According to PBEsol+DMFT, Ti₅Sn intermetallic (space group No. 65) has a largest screened d-shell local moment in the paramagnetic phase of 0.481 μB, a maximum equal-time d-shell moment of 1.717 μB and a ratio of the quasiparticle effective mass to the band mass of 1.302. At the PBEsol+DMFT level, HfTaVSi6 (space group P2) shows a largest screened d-shell local moment in the paramagnetic phase of 0.138 μB, a maximum equal-time d-shell moment of 1.849 μB and a ratio of the quasiparticle effective mass to the band mass of 1.100.